Calculated properties

ordered LiGa0.5Al0.5Se0.75S1.25 (space group No. 1) | PET-MAD-S 1.6+D3(BJ) (machine-learned potential) | shear modulus (VRH average): 22.77 GPa | Young's modulus (Voigt–Reuss–Hill average): 58.57 GPa | ν_VRH: 0.286 | longitudinal sound velocity vl (polycrystalline): 4.950 km s⁻¹ | transverse acoustic velocity vT in polycrystalline form: 2.709 km s⁻¹ | Debye temperature from elastic wave velocities: 327.6 K
InAl2BN4 (space group No. 8) | r²SCAN | effective mass of electrons: 0.29 mₑ
orthorhombic CaVO3 (space group Pnma) | GGA-PBEsol | electronic DOS in a window of about ±0.4 eV centered on the Fermi energy: 0.391 states/eV per atom | shear modulus (VRH average): 108.4 GPa | Young's modulus (Voigt–Reuss–Hill average): 275.7 GPa | ν_VRH: 0.272 | longitudinal sound velocity vl (polycrystalline): 8.848 km s⁻¹ | transverse acoustic velocity vT in polycrystalline form: 4.951 km s⁻¹
IrNi5 (space group P-62m) | AM05 | net spin moment: 0.65 μB per atom
Fe4CoSn2 (space group No. 166) | LAK | net spin moment: 1.71 μB per atom
Ta3Ru4Zn (space group No. 166), on the lattice of V3Ru4Zn | PET-OMat-S (machine-learned potential) | C44: 115.8 GPa | ν_VRH: 0.350 | longitudinal sound velocity vl (polycrystalline): 6.193 km s⁻¹ | transverse acoustic velocity vT in polycrystalline form: 2.975 km s⁻¹ | Debye temperature from elastic wave velocities: 417.4 K
CuGa4MnSe8 (space group No. 160) | GGA-PBEsol | lattice parameter a: 7.476 angstrom | c: 18.19 angstrom | ρ: 5.823 g/cm3 | ⟨dNN⟩: 2.446 angstrom | min. Se–1NN distance: 2.377 angstrom | longest Se–neighbour distance in the first coordination sphere: 2.641 angstrom
SrCu6F8 (space group No. 148), +0.75% biaxial strain in the (0001) plane | MACE-MPA-0 (machine-learned potential) | volume per atom: 13.1 Å³ per atom